Calculated properties

- Pd4AgAu3 (space group P2/m): r2SCAN meta-GGA optical dielectric constant (real part, 633 nm) -9.2, ε2 at 633 nm 18
- orthorhombic Pt₁₄PdGe (space group Cmmm): r2SCAN meta-GGA optical dielectric constant (real part, 633 nm) -20, ε2 at 633 nm 19
- CaNi2Cu (space group R3m): r2SCAN meta-GGA optical dielectric constant (real part, 633 nm) -4.3, ε2 at 633 nm 16
- Nb12InAl3 (space group Pmmm): r2SCAN meta-GGA optical dielectric constant (real part, 633 nm) -1.8, ε2 at 633 nm 27
- tetragonal Ga₂ZnPdCa (space group I4̄m2): r2SCAN meta-GGA optical dielectric constant (real part, 633 nm) -11, ε2 at 633 nm 11
- orthorhombic ZnAu₂Ca₂ (space group Immm): r2SCAN meta-GGA optical dielectric constant (real part, 633 nm) -15, ε2 at 633 nm 7.6
- orthorhombic ZnNb₃C (space group Cmcm): r2SCAN meta-GGA optical dielectric constant (real part, 633 nm) 4.7, ε2 at 633 nm 23
- cubic Ga₈Zn₃ (space group Pm3̄m): r2SCAN meta-GGA optical dielectric constant (real part, 633 nm) -36, ε2 at 633 nm 25
- hexagonal Ga₅Ba₄ (space group P6₃/mmc): r2SCAN meta-GGA optical dielectric constant (real part, 633 nm) -0.07, ε2 at 633 nm 23
- orthorhombic CuIrZr₂ (space group Pmc2₁): r2SCAN meta-GGA optical dielectric constant (real part, 633 nm) 1.3, ε2 at 633 nm 23
- orthorhombic Ir₅NiZr₆ (space group Immm): r2SCAN meta-GGA optical dielectric constant (real part, 633 nm) -1.9, ε2 at 633 nm 13
- tetragonal ordered Ta₁.₅Nb₀.₅W (space group P4/mmm): r2SCAN meta-GGA optical dielectric constant (real part, 633 nm) -3.1, ε2 at 633 nm 17